Task: estimate the r2SCAN with HSE06's shift result for Al-Si-Hf-O-N glass (cation ratio Al:Si:Hf = 55:28:17, N/(N+O) = 0.41) (remark: a learned potential made the glass).
Answer: theoretical band gap energy by the Tauc method 4.48 eV and refractive index at 633 nm 1.943

Q: What does r2SCAN with HSE06's shift give for HfAlTiOx glass (Hf:Al:Ti = 43:37:20) (remark: a learned potential made the glass)?
A: The theoretical band gap energy by the Tauc method is 4.36 eV and the refractive index at 633 nm is 2.018.

Task: estimate the r2SCAN with HSE06's shift result for amorphous Al63Si37 oxynitride with 47% N (remark: a learned potential made the glass).
Answer: theoretical band gap energy by the Tauc method 4.82 eV and refractive index at 633 nm 1.844

Q: What does r2SCAN with HSE06's shift give for AlMgOx glass (Al:Mg = 71:29) (remark: a learned potential made the glass)?
A: The theoretical band gap energy by the Tauc method is 5.05 eV and the refractive index at 633 nm is 1.665.

Q: What does r2SCAN with HSE06's shift give for AlMgSiKOx glass (Al:Mg:Si:K = 50:21:18:11) (remark: a learned potential made the glass)?
A: The theoretical band gap energy by the Tauc method is 5.46 eV and the refractive index at 633 nm is 1.591.

Q: What does r2SCAN with HSE06's shift give for TaBaZrSiOx glass (Ta:Ba:Zr:Si = 52:25:15:8) (remark: a learned potential made the glass)?
A: The theoretical band gap energy by the Tauc method is 4.94 eV and the refractive index at 633 nm is 1.968.

Task: estimate the r2SCAN with HSE06's shift result for Hf-Zr-Si-O-N glass (cation ratio Hf:Zr:Si = 78:12:10, N/(N+O) = 0.21) (remark: a learned potential made the glass).
Answer: theoretical band gap energy by the Tauc method 4.11 eV and refractive index at 633 nm 2.214

Q: What does r2SCAN with HSE06's shift give for Hf-Al-Zr-O-N glass (cation ratio Hf:Al:Zr = 71:19:10, N/(N+O) = 0.26) (remark: a learned potential made the glass)?
A: The theoretical band gap energy by the Tauc method is 3.73 eV and the refractive index at 633 nm is 2.246.

Task: estimate the r2SCAN with HSE06's shift result for amorphous Ge11Sb9Si5Se75 (remark: a learned potential made the glass; this method failed a lab check: Tauc gap, between like materials).
Answer: theoretical band gap energy by the Tauc method 1.62 eV

Q: What does r2SCAN with HSE06's shift give for ZrTaOx glass (Zr:Ta = 71:29) (remark: a learned potential made the glass)?
A: The theoretical band gap energy by the Tauc method is 4.87 eV and the refractive index at 633 nm is 2.149.

Task: estimate the r2SCAN with HSE06's shift result for Al-Si-Ba-O-N glass (cation ratio Al:Si:Ba = 62:30:8, N/(N+O) = 0.34) (remark: a learned potential made the glass).
Answer: theoretical band gap energy by the Tauc method 5.02 eV and refractive index at 633 nm 1.779

Q: What does r2SCAN with HSE06's shift give for TaZrHfOx glass (Ta:Zr:Hf = 36:33:31) (remark: a learned potential made the glass)?
A: The theoretical band gap energy by the Tauc method is 4.84 eV and the refractive index at 633 nm is 2.133.

Task: estimate the r2SCAN with HSE06's shift result for Hf-La-O-N glass (cation ratio Hf:La = 57:43, N/(N+O) = 0.39) (remark: a learned potential made the glass).
Answer: theoretical band gap energy by the Tauc method 3.23 eV and refractive index at 633 nm 2.347

Task: estimate the r2SCAN with HSE06's shift result for TiWBiOx glass (Ti:W:Bi = 59:22:19) (remark: a learned potential made the glass).
Answer: theoretical band gap energy by the Tauc method 3.70 eV and refractive index at 633 nm 2.341

Q: What does r2SCAN with HSE06's shift give for Ge–Sb–Te–Se glass (50 at.% Ge, 11 at.% Sb, 19 at.% Te and 20 at.% Se) (remark: a learned potential made the glass; this method failed a lab check: Tauc gap, between like materials)?
A: The theoretical band gap energy by the Tauc method is 0.408 eV.

Q: What does r2SCAN with HSE06's shift give for Ge–As–Te–Se glass (30 at.% Ge, 24 at.% As, 15 at.% Te and 31 at.% Se) (remark: a learned potential made the glass; this method failed a lab check: Tauc gap, between like materials)?
A: The theoretical band gap energy by the Tauc method is 0.805 eV.